DFT results

HSE06 gives the complex formed by boron on the silicon site and scandium on the silicon site in 4H-SiC (P63mc, #186) (4H polytype, charge -1, spin 1/2, on the hexagonal site of Si and the quasi-cubic site of Si, about Cs symmetry, nucleus: C with 1 B at 1.74 Å and 3 Si at 1.89 Å, 2.71 Å from the atom with the most spin, mean of 2 alike) a ¹³C Fermi contact term a of 14.7 MHz, a b(¹³C) (where A∥ = a + 2b) of 2.86 MHz, an atomic spin population (Voronoi partitioning) of 0.024 electrons, an atomic s spin population ρ_s (PAW sphere) of 0.003 electrons and a p-orbital spin population in the atom's PAW sphere of 0.014 electrons. r²SCAN on HSE06 geometries gives the complex formed by a single vacancy and a single vacancy in cubic C (Fd-3m, #227) (charge -1, spin 1/2, about Cs symmetry, nucleus: C with 3 C at 1.49 to 1.51 Å, 3.04 Å from the atom with the most spin, mean of 2 alike) (remark: may be spin-contaminated; in a test radical the isotropic part was over 25% off the all-electron value) a ¹³C Fermi contact term a of -234 MHz and a b(¹³C) (where A∥ = a + 2b) of -55.6 MHz.